Relaxed structures from a DFT study of interstitial O at the perfect basal screw dislocation in GaN (P63mc)

They can include metastable forms and reference structures, such as a clean host or a free molecule. Learned potentials proposed many of the starting structures, and made any amorphous part.

The defect in the dipole's cell (Ga288N288O, charge +2, net moment 2 μB), relaxed in r2SCAN:
577
Lattice="16.6421 -15.5336 1.5917 16.5744 15.5336 -1.592 0 0 12.7345" pbc="T T T"
N 23.275 7.417 -0.711
Ga 10.373 8.068 -0.61
N 12.213 7.447 -0.466
Ga 21.438 8.093 -0.524
N 21.441 10.039 -0.499
Ga 12.225 10.654 -0.467
N 21.449 4.838 -0.413
Ga 12.222 5.496 -0.412
N 17.743 7.453 -0.41
Ga 15.901 8.088 -0.395
N 15.906 10.037 -0.393
Ga 17.744 10.679 -0.393
N 15.909 4.861 -0.313
Ga 17.739 5.506 -0.327
N 17.74 12.628 -0.316
Ga 15.904 13.262 -0.285
N 12.203 2.263 -0.184
Ga 21.325 2.915 -0.193
O 23.059 2.09 -0.131
N 17.728 2.269 -0.143
Ga 15.887 2.913 -0.149
N 15.926 -0.321 0.133
Ga 17.747 0.322 0.107
N 21.455 -0.346 0.223
Ga 12.235 0.318 0.179
N 3.862 2.276 0.212
Ga 29.756 2.912 0.192
N 17.764 -2.908 0.323
Ga 15.921 -2.272 0.298
N 25.989 2.243 0.329
N 12.242 -2.917 0.386
Ga 21.44 -2.305 0.44
N 10.426 -0.322 0.376
Ga 10.409 -2.264 0.529
N 10.402 -5.496 0.646
Ga 7.609 2.905 0.565
N 7.613 4.856 0.618
Ga 26.058 5.493 0.607
Ga 23.297 -4.896 0.7
N 23.283 -2.921 0.7
Ga 23.192 0.293 0.659
Ga 6.702 -4.841 0.93
N 24.22 4.814 0.943
Ga 24.203 8.086 0.862
N 27.023 -5.508 0.97
N 6.691 -2.892 0.961
Ga 9.445 5.484 0.975
N 9.435 7.439 0.967
Ga 27.046 -2.302 1.124
Ga 24.243 2.897 1.077
N 20.507 7.449 1.078
Ga 13.14 8.079 1.135
N 13.146 10.029 1.129
Ga 20.508 10.68 1.11
N 28.869 -2.928 1.23
Ga 4.856 -2.268 1.176
N 9.393 2.251 1.245
N 13.149 4.858 1.203
Ga 20.499 5.51 1.184
N 14.981 7.45 1.196
Ga 18.664 8.093 1.174
N 18.67 10.04 1.188
Ga 14.985 10.668 1.203
Ga 6.644 0.353 1.319
N 18.668 4.865 1.27
Ga 14.982 5.5 1.265
N 14.986 12.618 1.293
Ga 18.664 13.267 1.283
N 27.1 -0.352 1.356
N 4.839 -0.319 1.394
N 20.431 2.25 1.407
Ga 13.131 2.91 1.398
Ga 18.612 2.919 1.444
N 32.542 -0.321 1.469
Ga 1.157 0.326 1.488
Ga 28.913 0.311 1.469
N 14.966 2.268 1.456
N 15.004 -13.267 1.726
N 18.664 -0.332 1.731
Ga 14.99 0.319 1.706
Ga 18.683 -12.613 1.755
N 13.17 -0.324 1.785
Ga 20.466 0.315 1.762
N 28.819 2.258 1.775
Ga 4.797 2.925 1.845
N 18.696 -10.663 1.914
Ga 15.019 -10.032 1.919
N 15.002 -2.912 1.904
Ga 18.672 -2.284 1.915
Ga 27.008 2.913 1.94
N 13.178 -10.678 1.978
Ga 20.533 -10.026 2.005
N 15.005 -8.084 1.99
Ga 18.689 -7.446 2.012
N 18.688 -5.494 2.003
Ga 15.004 -4.861 1.991
N 20.516 -2.914 2.028
Ga 13.164 -2.271 1.952
Ga 9.442 0.322 1.958
N 6.592 2.245 2.03
N 20.53 -8.075 2.103
Ga 13.169 -7.445 2.054
N 13.167 -5.5 2.069
Ga 20.525 -4.872 2.087
N 24.312 -0.358 2.14
N 9.463 -8.099 2.218
N 9.46 -2.905 2.161
N 26.995 4.847 2.158
Ga 6.663 5.484 2.203
Ga 24.239 -7.466 2.319
N 24.247 -5.506 2.299
Ga 9.47 -4.851 2.25
Ga 24.259 -2.31 2.304
N 7.633 -5.5 2.496
Ga 7.639 -2.251 2.543
N 23.272 7.434 2.474
Ga 26.088 -4.884 2.552
N 10.389 4.851 2.605
Ga 23.265 5.491 2.555
Ga 10.371 8.072 2.574
N 26.079 -2.927 2.658
N 23.192 2.196 2.729
N 12.212 7.447 2.719
Ga 21.433 8.093 2.656
N 21.439 10.039 2.684
Ga 12.219 10.657 2.716
N 3.925 -2.904 2.767
N 7.686 -0.31 2.758
Ga 10.376 2.906 2.836
N 21.434 4.858 2.766
Ga 12.221 5.496 2.772
N 17.743 7.455 2.773
Ga 15.901 8.088 2.788
N 15.906 10.037 2.792
Ga 17.745 10.678 2.79
Ga 29.797 -2.285 2.852
Ga 26.08 0.309 2.917
Ga 21.391 2.912 2.938
N 15.904 4.862 2.871
Ga 17.735 5.509 2.856
N 17.742 12.627 2.868
Ga 15.907 13.261 2.901
N 29.814 -0.334 3.035
Ga 3.906 0.34 3.035
N 12.203 2.263 3
N 17.704 2.266 3.048
Ga 15.874 2.914 3.039
N 2.082 -0.318 3.054
Ga 31.637 0.319 3.087
N 17.761 -13.261 3.325
Ga 15.934 -12.62 3.332
N 15.911 -0.324 3.318
Ga 17.728 0.321 3.294
N 21.444 -0.333 3.39
Ga 12.233 0.318 3.361
N 3.864 2.275 3.396
Ga 29.761 2.914 3.377
N 15.937 -10.672 3.497
Ga 17.775 -10.028 3.512
N 17.755 -2.912 3.512
Ga 15.914 -2.274 3.483
N 26.005 2.243 3.509
N 21.463 -10.657 3.598
Ga 12.26 -10.029 3.593
N 17.767 -8.079 3.596
Ga 15.928 -7.446 3.583
N 15.925 -5.497 3.585
Ga 17.761 -4.863 3.586
N 12.241 -2.918 3.569
Ga 21.448 -2.293 3.619
N 10.425 -0.322 3.558
Ga 23.253 0.318 3.564
N 12.237 -8.085 3.652
Ga 21.461 -7.454 3.71
N 21.463 -5.498 3.692
Ga 12.241 -4.863 3.666
Ga 10.409 -2.264 3.711
Ga 10.4 -7.445 3.798
N 10.401 -5.5 3.827
Ga 7.61 2.904 3.751
N 7.614 4.855 3.804
Ga 26.057 5.501 3.792
N 23.301 -8.093 3.887
Ga 23.301 -4.876 3.869
N 23.285 -2.918 3.856
Ga 24.204 8.096 4.044
Ga 6.701 -4.844 4.112
N 6.691 -2.893 4.144
N 24.223 4.847 4.128
N 27.019 -5.507 4.152
Ga 24.221 2.908 4.161
Ga 9.445 5.486 4.159
N 9.433 7.442 4.151
Ga 27.035 -2.284 4.292
N 20.504 7.456 4.262
Ga 13.138 8.082 4.319
N 13.143 10.032 4.312
Ga 20.507 10.683 4.293
N 28.861 -2.925 4.412
Ga 4.856 -2.268 4.359
N 9.394 2.25 4.431
N 13.146 4.859 4.388
Ga 14.979 5.502 4.449
Ga 20.493 5.513 4.356
N 14.979 7.452 4.38
Ga 18.662 8.096 4.357
N 18.669 10.043 4.373
Ga 14.982 10.671 4.385
N 27.057 -0.334 4.471
Ga 6.645 0.353 4.503
N 18.663 4.868 4.452
N 14.98 12.621 4.476
Ga 18.664 13.268 4.467
N 4.84 -0.319 4.578
Ga 28.874 0.312 4.629
N 14.959 2.268 4.644
N 20.451 2.266 4.557
Ga 13.126 2.912 4.584
Ga 18.625 2.921 4.61
N 32.55 -0.323 4.659
Ga 1.162 0.327 4.674
N 15.011 -13.266 4.91
Ga 18.685 -12.613 4.939
N 18.662 -0.325 4.907
Ga 14.979 0.32 4.889
Ga 20.472 0.331 4.912
N 13.162 -0.324 4.968
N 28.823 2.26 4.954
Ga 4.797 2.927 5.029
N 18.697 -10.663 5.098
Ga 15.02 -10.03 5.102
N 14.999 -2.913 5.089
Ga 13.161 -2.272 5.135
Ga 18.673 -2.277 5.094
Ga 9.443 0.322 5.143
Ga 27.007 2.912 5.093
N 13.181 -10.676 5.16
Ga 20.534 -10.025 5.189
N 15.005 -8.083 5.174
Ga 13.168 -7.444 5.237
Ga 18.691 -7.445 5.195
N 18.69 -5.494 5.186
Ga 15.002 -4.861 5.175
N 20.515 -2.909 5.206
N 24.314 -0.338 5.185
N 6.591 2.245 5.214
N 20.531 -8.075 5.287
N 13.165 -5.499 5.253
Ga 20.527 -4.867 5.265
N 9.462 -2.903 5.344
N 27 4.851 5.338
N 9.464 -8.089 5.402
Ga 9.472 -4.849 5.431
Ga 24.249 -2.286 5.445
Ga 6.664 5.489 5.386
Ga 24.238 -7.458 5.5
N 24.245 -5.498 5.477
N 7.634 -5.491 5.68
Ga 26.084 -4.87 5.729
Ga 7.64 -2.251 5.726
Ga 23.264 5.514 5.72
N 23.269 7.454 5.656
N 26.071 -2.912 5.834
N 23.179 2.229 5.842
N 10.389 4.853 5.79
Ga 10.369 8.08 5.756
Ga 21.43 8.103 5.837
N 3.925 -2.902 5.95
N 7.687 -0.31 5.942
N 21.432 4.878 5.947
N 12.209 7.451 5.903
N 21.438 10.048 5.867
Ga 12.216 10.663 5.897
Ga 29.79 -2.28 6.029
Ga 10.376 2.908 6.022
Ga 12.22 5.498 5.957
Ga 17.733 5.512 6.037
N 17.741 7.458 5.956
Ga 15.899 8.091 5.972
N 15.904 10.04 5.975
Ga 17.743 10.681 5.973
Ga 26.064 0.306 6.053
Ga 21.382 2.935 6.095
N 15.903 4.864 6.054
N 17.738 12.63 6.051
Ga 15.903 13.263 6.083
N 2.083 -0.317 6.241
N 29.795 -0.329 6.202
Ga 3.906 0.341 6.22
N 12.203 2.264 6.187
N 17.711 2.271 6.224
Ga 15.877 2.916 6.219
Ga 31.624 0.318 6.264
N 17.766 -13.261 6.509
Ga 15.941 -12.618 6.515
N 15.903 -0.323 6.497
N 21.423 -0.319 6.549
Ga 12.234 0.319 6.548
Ga 17.716 0.325 6.463
Ga 29.772 2.915 6.547
Ga 23.227 0.344 6.551
N 3.863 2.276 6.581
N 15.94 -10.67 6.68
Ga 17.777 -10.026 6.695
N 17.756 -2.91 6.693
Ga 15.915 -2.273 6.665
N 10.426 -0.321 6.744
N 26.013 2.251 6.674
N 21.464 -10.654 6.782
Ga 12.262 -10.027 6.774
N 12.239 -8.082 6.835
N 17.768 -8.077 6.78
Ga 15.929 -7.444 6.766
N 15.926 -5.495 6.769
Ga 12.242 -4.859 6.85
Ga 17.762 -4.862 6.767
N 12.242 -2.915 6.755
Ga 21.447 -2.281 6.79
Ga 21.463 -7.448 6.892
N 21.465 -5.492 6.873
Ga 10.41 -2.263 6.896
Ga 7.61 2.906 6.934
Ga 10.404 -7.436 6.977
N 10.402 -5.492 7.01
Ga 23.301 -4.859 7.039
N 23.284 -2.899 7.022
N 7.613 4.857 6.987
Ga 26.066 5.521 6.961
N 23.302 -8.087 7.071
Ga 24.239 2.952 7.216
Ga 24.206 8.106 7.224
N 27.014 -5.496 7.334
Ga 6.701 -4.839 7.295
N 6.691 -2.889 7.328
N 24.229 4.877 7.295
Ga 9.444 5.489 7.34
N 9.43 7.447 7.331
N 20.502 7.47 7.445
Ga 4.856 -2.267 7.542
Ga 27.03 -2.274 7.462
Ga 20.486 5.532 7.531
Ga 13.139 8.084 7.501
Ga 18.659 8.101 7.541
N 13.142 10.036 7.494
Ga 20.506 10.685 7.477
N 28.855 -2.919 7.593
N 27.043 -0.323 7.639
N 9.392 2.252 7.615
N 13.15 4.86 7.572
N 18.662 4.874 7.634
Ga 14.982 5.502 7.635
N 14.98 7.452 7.565
N 18.667 10.047 7.556
Ga 14.982 10.672 7.569
Ga 6.645 0.354 7.687
N 20.453 2.283 7.736
N 14.976 12.623 7.659
Ga 18.663 13.269 7.65
N 4.84 -0.318 7.763
N 32.54 -0.321 7.84
Ga 28.866 0.313 7.8
N 14.97 2.27 7.831
Ga 13.133 2.912 7.769
Ga 18.622 2.93 7.787
Ga 1.155 0.328 7.857
N 15.017 -13.267 8.09
Ga 18.685 -12.612 8.124
N 18.636 -0.327 8.077
Ga 14.99 0.321 8.079
Ga 20.419 0.344 8.051
N 28.843 2.26 8.126
N 13.17 -0.321 8.155
N 24.292 -0.299 8.248
Ga 4.797 2.928 8.212
Ga 27.049 2.927 8.224
N 13.185 -10.674 8.34
N 18.698 -10.661 8.282
Ga 15.023 -10.029 8.284
N 15.003 -2.91 8.275
Ga 13.164 -2.269 8.32
Ga 18.674 -2.278 8.275
Ga 9.443 0.323 8.328
Ga 20.535 -10.021 8.372
N 15.007 -8.081 8.358
Ga 13.171 -7.441 8.419
Ga 18.691 -7.442 8.379
N 13.168 -5.496 8.437
N 18.692 -5.489 8.37
Ga 15.005 -4.858 8.359
Ga 20.529 -4.861 8.443
N 20.523 -2.904 8.386
N 6.591 2.246 8.398
N 20.532 -8.069 8.471
N 9.462 -2.899 8.528
N 27.005 4.86 8.51
N 9.468 -8.075 8.584
Ga 9.473 -4.844 8.615
Ga 24.245 -2.243 8.6
Ga 6.664 5.491 8.568
Ga 24.237 -7.448 8.681
N 24.242 -5.48 8.657
N 23.272 7.462 8.839
N 7.635 -5.484 8.864
Ga 26.082 -4.854 8.908
Ga 7.64 -2.25 8.91
Ga 23.258 5.533 8.887
Ga 10.371 8.077 8.933
N 26.062 -2.885 9.015
N 23.167 2.342 8.957
N 10.389 4.855 8.972
Ga 21.427 8.103 9.025
N 3.924 -2.9 9.134
N 7.687 -0.309 9.126
N 21.426 4.912 9.129
Ga 12.221 5.498 9.139
N 12.21 7.45 9.085
N 17.744 7.457 9.143
N 21.437 10.047 9.052
Ga 12.218 10.665 9.079
Ga 29.785 -2.278 9.21
Ga 26.041 0.318 9.214
Ga 10.377 2.909 9.204
N 15.911 4.862 9.24
Ga 17.741 5.511 9.225
Ga 15.902 8.09 9.156
N 15.905 10.04 9.158
Ga 17.743 10.681 9.158
N 17.738 12.63 9.235
Ga 21.361 2.991 9.273
Ga 15.902 13.263 9.265
N 2.08 -0.316 9.423
N 29.782 -0.326 9.382
Ga 3.905 0.341 9.403
Ga 31.617 0.32 9.446
Ga 23.036 0.478 9.402
N 12.204 2.264 9.369
N 17.735 2.272 9.415
Ga 15.891 2.914 9.407
N 17.761 -13.26 9.694
Ga 15.934 -12.619 9.701
N 15.924 -0.319 9.689
N 21.365 -0.317 9.686
Ga 12.235 0.32 9.732
Ga 17.745 0.324 9.664
Ga 29.755 2.914 9.741
N 3.862 2.277 9.764
N 26.1 2.256 9.811
N 15.938 -10.671 9.865
Ga 17.775 -10.026 9.879
N 12.243 -2.914 9.938
N 17.764 -2.903 9.88
Ga 15.92 -2.27 9.851
N 10.427 -0.32 9.928
N 21.464 -10.653 9.965
Ga 12.271 -10.022 9.953
N 12.242 -8.079 10.018
N 17.768 -8.076 9.963
Ga 15.929 -7.443 9.95
N 15.929 -5.493 9.953
Ga 12.244 -4.857 10.034
Ga 17.765 -4.857 9.952
Ga 21.45 -2.273 9.971
Ga 21.465 -7.442 10.075
N 21.472 -5.477 10.056
Ga 10.41 -2.263 10.08
Ga 7.61 2.906 10.116
Ga 24.418 3.032 10.138
Ga 26.098 5.538 10.145
Ga 10.408 -7.429 10.158
N 10.403 -5.488 10.194
Ga 23.306 -4.849 10.219
N 23.314 -2.842 10.222
N 7.613 4.859 10.169
N 23.303 -8.081 10.251
Ga 24.204 8.096 10.417
N 27.017 -5.498 10.507
Ga 6.701 -4.84 10.481
N 6.691 -2.89 10.513
N 24.244 4.874 10.465
Ga 9.444 5.49 10.523
N 9.432 7.45 10.514
Ga 27.026 -2.271 10.649
N 20.506 7.46 10.637
Ga 4.856 -2.267 10.726
Ga 20.5 5.523 10.736
N 14.98 7.451 10.747
Ga 13.14 8.082 10.684
Ga 18.663 8.098 10.728
N 13.143 10.034 10.674
N 18.669 10.044 10.74
Ga 20.507 10.683 10.663
N 28.851 -2.913 10.777
N 27.013 -0.31 10.846
N 9.392 2.252 10.796
N 13.15 4.859 10.754
N 18.676 4.864 10.823
Ga 14.983 5.501 10.817
Ga 14.983 10.671 10.752
N 14.979 12.622 10.842
Ga 18.663 13.268 10.834
N 4.839 -0.318 10.945
N 24.215 0.291 10.928
Ga 6.645 0.354 10.87
N 20.515 2.273 10.936
Ga 13.133 2.912 10.95
N 32.539 -0.321 11.02
Ga 1.155 0.327 11.039
Ga 28.866 0.312 10.981
N 14.969 2.269 11.01
Ga 18.65 2.917 10.983
N 15.004 -13.266 11.279
Ga 18.684 -12.612 11.307
N 13.172 -0.322 11.338
N 18.701 -0.314 11.281
Ga 14.992 0.321 11.261
Ga 20.523 0.335 11.289
N 28.81 2.258 11.327
Ga 4.796 2.928 11.395
N 13.178 -10.676 11.528
N 18.697 -10.661 11.465
Ga 15.02 -10.031 11.469
N 15.006 -8.083 11.541
Ga 15.005 -4.859 11.543
N 15.004 -2.91 11.457
Ga 13.165 -2.27 11.504
Ga 18.684 -2.27 11.462
Ga 9.442 0.323 11.51
Ga 27.003 2.925 11.472
Ga 20.534 -10.022 11.554
Ga 13.17 -7.442 11.605
Ga 18.691 -7.442 11.562
N 13.167 -5.498 11.621
N 18.696 -5.489 11.552
Ga 20.531 -4.862 11.63
N 20.532 -2.898 11.567
N 6.591 2.246 11.58
N 20.532 -8.07 11.65
N 9.461 -2.903 11.713
N 26.993 4.851 11.705
N 9.472 -8.071 11.767
N 24.243 -5.474 11.843
Ga 9.472 -4.848 11.801
Ga 6.663 5.489 11.751
Ga 24.236 -7.451 11.863
Ga 24.263 -2.451 11.873
N 24.412 -0.378 11.984
N 7.634 -5.493 12.051
Ga 26.104 -4.895 12.099
Ga 7.64 -2.25 12.094
Ga 23.277 5.47 12.102
N 26.097 -2.928 12.209
N 10.389 4.854 12.154
N 3.925 -2.902 12.318
N 7.686 -0.309 12.309
Ga 29.789 -2.279 12.396
Ga 10.377 2.908 12.385
Ga 26.272 0.352 12.549
N 2.08 -0.317 12.605
N 29.784 -0.325 12.566
Ga 3.905 0.341 12.586
Ga 31.621 0.318 12.628
N 17.759 -13.261 12.876
Ga 15.933 -12.62 12.884
N 15.936 -10.671 13.048
N 21.463 -10.653 13.148
Ga 12.266 -10.029 13.145
Ga 17.775 -10.028 13.062
N 17.768 -8.077 13.146
Ga 15.929 -7.445 13.134
N 15.929 -5.495 13.136
Ga 17.765 -4.861 13.134
N 12.238 -8.085 13.203
N 21.46 -5.494 13.243
Ga 12.242 -4.86 13.218
Ga 21.458 -7.453 13.26
N 23.302 -8.084 13.433
Ga 10.404 -7.438 13.354
